Simulation summary

Within MS0, the (0001) surface of Ru3Co (P63/mmc) (4.2 Å film) is found to have a net magnetization of 0.32 μB per atom.

Within r²SCAN, the (10-10) surface of Sc4AgZn2Al (R-3m) (5.5 Å film) is found to have a surface energy σ of 1.47 J/m^2.